First-principles data

crystal; case; method; remark; result
amorphous SiO2 surface with an F coverage of 4.1 nm⁻²; "etch step (*O)SiF3 + CF3(g) → *OCF3 + SiF3(g) (CF3• breaking the last Si-O back bond, from the O side; once the site has reacted with 1 HF), at a site where one Si atom starts bonded to F at 1.56, F at 1.56, F at 1.57, O at 1.60 Å, 1.45 nm² cell"; rev-vdW-DF2//r2SCAN+rVV10; "not checked against measurements; includes a rearrangement after desorption; one patch of a glass that a learned potential made; one site of one small amorphous model; the surface is metastable, as it has a lower form"; product desorption energy -0.24 eV
a-Ta2O5 surface, OH coverage 4.7 nm⁻²; "reaction O-H* + O-TaCl4* → (O)2TaCl3* + HCl (later ligand exchange; following O-H* + TaCl5 → O-TaCl4* + HCl; the grafted Ta is bonded to one O of the surface; one surface proton has also moved), 1.27 nm² cell"; HSE06-D3(BJ)//r2SCAN+rVV10; "not checked against measurements; includes a rearrangement after desorption; may be largely strain; one patch of a glass that a learned potential made"; desorption energy of the gaseous product -0.09 eV
TiN(111) with a full monolayer of NH in the next-layer N positions; reaction N-H* + ZrCp(NMe2)3 → N-Zr(C5H5)(NMe2)2* + HNMe2 (first ligand exchange), 0.93 nm² cell; rev-vdW-DF2//r2SCAN+rVV10; "not checked against measurements; includes a rearrangement after desorption"; desorption energy of the gaseous product -0.96 eV
otherwise clean GaN(10-10); "reaction Al(CH3)2* + H* → AlCH3* + CH4(g) (elimination from an adsorbed fragment; the group's CH3 leaves with the other site's H) at two bonded surface atoms (Ga-H and N-Al(CH3)2), 1.32 nm² cell"; r2SCAN+rVV10; "not checked against measurements; the surface rearranged as it relaxed"; desorption energy of the gaseous product 0.29 eV
(0001) surface of β-Si3N4 with 6.0 NH2 nm⁻² and 6.0 NH nm⁻²; etch step (*N)2(*NH)Si(NH2) + HF(g) + H2O(g) → (*N)2SiF(NH2)···*NH2 + H2O(g) (HF adding across the Si-N back bond (to *NH), with H2O as the proton's relay), 1.50 nm² cell; r2SCAN+rVV10; "not checked against measurements; a better way to the gas may need less"; product desorption energy 0.74 eV
4H-SiC(0001) with 1 ML OH (one per top Si atom); reaction O-H* + Ti(NMe2)4 → O-Ti(NMe2)3* + HNMe2 (first ligand exchange), 0.98 nm² cell; r2SCAN+rVV10; "not checked against measurements; includes a rearrangement after desorption; on the hexagonally stacked one of this polytype's two terraces"; desorption energy of the gaseous product -0.22 eV
hydroxylated monoclinic HfO2(-111) surface bearing 2.3 terminal OH and 2.3 bridging OH per nm²; "reaction O-H* + O-SiH3* → (O)2SiH2* + H2 (later ligand exchange; following O-H* + SiH3(NiPr2) → O-SiH3* + HNiPr2; the grafted Si is bonded to two O of the surface), 1.31 nm² cell"; RPBE//r2SCAN+rVV10; "not checked against measurements; includes a rearrangement after desorption"; desorption energy of the gas-phase product -0.52 eV
AlN(10-10), with one NH2 on each top Al and one H on each top N; "etch step *Al + *NH2 + HCl(g) → *Al-Cl + NH3(g) (HCl turning NH2 into NH3; once the site has reacted with 1 HCl), 0.93 nm² cell"; r2SCAN+rVV10; "not checked against measurements; a better way to the gas may need less; includes a rearrangement after desorption; includes the relief of any strain from the step before"; desorption energy of the gas-phase product -1.95 eV
RuAl(110) with 1.0 F per nm² on its terrace; etch step *RuF + *F → RuF2(g) (the Ru is an adatom, and takes F from the terrace), 1.00 nm² cell; RPBE//r2SCAN+rVV10; "not checked against measurements; its electronic state is in doubt; r2SCAN+rVV10's magnetism here may be an artefact; the open-shell product is less sure; the product is barely a minimum"; product desorption energy 2.85 eV
GaF3(01-12) with a single extra GaF3 formula unit; ligand transfer F* + SiCl4 → Cl* + SiFCl3, which hands Cl to the added Ga atom (originally bonded to 6 F), 2.01 nm² cell; HSE06-D3(BJ)//r2SCAN+rVV10; "not checked against measurements; includes a rearrangement after desorption; the product has a lower form"; product desorption energy -0.31 eV
F-terminated Si0.5Ge0.5(100)-(2×1) with one F per dimer atom; "etch step (*Si)SiF3 + *Ge-F → *Si-*Ge + SiF4(g), where the two that stay were already bonded before the step (SiF4 leaving, with a neighbour's F; once the site has reacted with 2 F2), at the Si that starts bonded to F at 1.56, F at 1.58, F at 1.60 and Si at 2.33 Å, whose 2.33 Å bond breaks, 1.22 nm² cell"; HSE06-D3(BJ)//r2SCAN+rVV10 with a ωB97M-V cluster correction; "r2SCAN+rVV10 missed its lab check on desorption; includes a rearrangement after desorption; may include the relief of strain in an etched pit; one random arrangement of the alloy"; desorption energy of the gas-phase product -0.11 eV
defective α-AlF3(01-12) surface with one AlF3 added as an ad-unit; ligand transfer F* + CCl4 → Cl* + CFCl3, which hands Cl to the added Al atom (originally bonded to 5 F), 1.92 nm² cell; r2SCAN+rVV10; "not checked against measurements; includes a rearrangement after desorption"; product desorption energy -0.59 eV
otherwise clean Ge(001)-2×1 with one Ga atom as the first atom's dimer partner; reaction H* + H* → H2(g) (recombinative desorption) at neighbouring atoms of two dimers in one row (Ge-H and Ge-H), 2.56 nm² cell; HSE06-D3(BJ)//r2SCAN+rVV10; "not checked against measurements; includes a rearrangement after desorption"; desorption energy of the gaseous product -0.12 eV
bare hexagonal La2O3(0001); "etch step *OH + *OH → *O + H2O(g) (H2O forming from OH and a neighbouring OH; once the site has reacted with 2 HCl), 1.20 nm² cell"; rev-vdW-DF2//r2SCAN+rVV10; "not checked against measurements; other bonds change too"; desorption energy of the gas-phase product 0.66 eV
Ge(001) surface with a 2×1 surface unit cell and Cl termination; "reaction P(SiH3)3(g) + Cl* → P(SiH3)2* + SiH3Cl(g) (exchange with a surface group; the two bonds swap partners) at a surface Ge atom, 2.56 nm² cell"; ωB97M-V//r2SCAN+rVV10 with a CCSD(T) cluster correction; "not checked against measurements; includes a rearrangement after desorption"; desorption energy of the gaseous product -0.02 eV
hydroxylated α-Al2O3(0001), with 15.3 bridging OH per nm²; reaction O-H* + Ta(NtBu)(NMe2)3 → O-Ta(NtBu)(NMe2)2* + HNMe2 (first ligand exchange), 1.37 nm² cell; r2SCAN+rVV10; "not checked against measurements; includes a rearrangement after desorption; other bonds change too"; desorption energy of the gas-phase product -1.21 eV